DFT results

At the r2SCAN level, the (112) surface of NdAu2Ge2 in I4/mmm shows a workfunction of 4.3 eV.